Calculated properties

Compound  Symmetry  Method  Mean first-shell distance at the Sb site [Å]
Sb3Se4Br  C2/m  GGA-PBEsol  2.992